Calculated properties

crystal & space group & method & remark & mixing energy relative to PtPdV₆Si₄ and PtPdV₆Ge₄ in the Pm structure [meV atom⁻¹] \\
\hline
PtPdV6Si2Ge2 & Pm & HISS & doubtful: it includes the strain energy of another functional's geometry & 3.508 \\